DFT results

Calculations on tetragonal Li2HfZnIn2 (I4mm) with PET-OMAD-S (machine-learned potential) yield a shear modulus (Hill average) of 30.77 GPa, a Young's modulus (Hill average) of 77.29 GPa, a highest zone-centre vibration of the computed cell of 382.6 cm⁻¹, an energy of mixing from Li2HfZn3 and Li2HfIn3 in the P4/mmm structure of -0.620 meV/atom, a Poisson's ratio (Hill average) of 0.256 and a longitudinal speed of sound in a polycrystal of 3.500 km/s.
With HSE, we obtain for tetragonal SrCuAsF (P4/nmm) (+1.12% shear, axes [100] and [001]) a lowest optical phonon at the zone centre (negative if imaginary) of 63.17 cm⁻¹.
Calculations on monoclinic Rb2TeS2F4 (C2/m) with r²SCAN yield a mean electron mass of 1.21 m_e.
With r²SCAN, we obtain for hexagonal Hf3ZrV2N6 (P-6m2) a phonon-limited resistivity at 300 K of 110.7 μΩ cm.
With PET-OMat-S (machine-learned potential), we obtain for tetragonal SrZrAg2 (P4/mmm) an energy of formation of -0.07 eV/atom.
Calculations on orthorhombic BaCaZnBiAs (Cmc2_1) with r²SCAN (remark: doubtful: the cell and its end members may not have kept one structure) yield an energy of mixing from BaCaZnBi2 and BaCaZnAs2 in the Cmc21 structure of 26.6 meV/atom.
With rSCAN, we obtain for tetragonal RbLiSe (P4/nmm) a volume of 26.6 Å³/atom.
Calculations on Zn2Ga2O5 (R3m) (+1.5% biaxial strain in the (10-10) plane) with MACE-MPA-0 (machine-learned potential) yield a volume of 11.6 Å³/atom.